SbO [Pm-3m, no. 221] / LDA / bulk elastic modulus 127 GPa
TaLiO3 [P4/mbm, no. 127] / PBEsol / bulk elastic modulus 160 GPa [expt.: TaLiO3 (R3c): bulk modulus = 124.6 GPa (single crystal, 298 K, constant E, Reuss value from measured single-crystal elastic constants)]
face-centered cubic Co / PBEsol / bulk elastic modulus 249 GPa [expt.: bulk modulus = 187 GPa (fcc)]
PdHfS4 [P2/m, no. 10] / rVV10 / bulk elastic modulus 41 GPa
In3P2Sb [P3m1, no. 156] / LDA / bulk elastic modulus 60 GPa
ordered InP0.75As0.25 [Amm2, no. 38] / MACE-MPA-0+D3(BJ) (machine-learned potential) / bulk elastic modulus 69 GPa
Sr2RuO2S2 [I4/mmm] / MACE-MPA-0 (machine-learned potential) / bulk elastic modulus 86 GPa
Mg3Sb [Pm-3m, no. 221] / LDA / bulk elastic modulus 47 GPa
AlGaPSb [I2_12_12_1, no. 24] / PBE / bulk elastic modulus 60 GPa
ordered InSe0.5S0.5 [P-6m2, no. 187] / PBE+D3(BJ) / bulk elastic modulus 28 GPa
WHf3O8 [P-4m2, no. 115] / PET-OMat-S (machine-learned potential) / bulk elastic modulus 187 GPa
Ta4NbW3C4 [Pm] / MACE-MPA-0 (machine-learned potential) / bulk elastic modulus 293 GPa
PbTlI2Br [P4/mmm, no. 123] / MACE-MPA-0 (machine-learned potential) / bulk elastic modulus 19 GPa
AgSrSeH [P4/nmm, no. 129] / PET-MAD-S 1.6 (machine-learned potential) / bulk elastic modulus 47 GPa
Co3Ag2 [R-3m, no. 166] / EAM (force field) / bulk elastic modulus 146 GPa
Hf2N2O [I4/mmm] / SevenNet-0 (machine-learned potential) / bulk elastic modulus 133 GPa